Calculated properties

crystal, space group, case, functional, density of states within about 0.4 eV of the Fermi energy [states/eV per atom]
TaCo3, P63/mmc, "Rh atom occupying a Co lattice site (RhCo), substitution level 1/18", DFT-HSE06, 0.524
Pt4CoCuAl6, I4/mmm, -, rSCAN, 0.332
InGa4P2Sb3, Cm, "Pb substituting for Ga (next to 1 P and 3 Sb), 1 in 12", r2SCAN+SOC, 0.126
L1₂-ordered Pt3Ag, -, "Sn atom occupying an Ag lattice site (SnAg), substitution level 1/8", AM05+SOC, 0.906
Y4SbBi3, P2/c, "Te atom occupying a Bi lattice site (TeBi) (site 3 of 3), dopant: Te, 16.7%", DFT-PBEsol, 0.229
α-Sn, Fd-3m, -, r2SCAN+rVV10, 0.057
Sc2Se, P-3m1, "Te atom occupying a Se lattice site (TeSe), substitution level 1/9", MN15-L, 1.026
ZrTi3Te8, R-3m, -, r2SCAN+D3(BJ), 0.420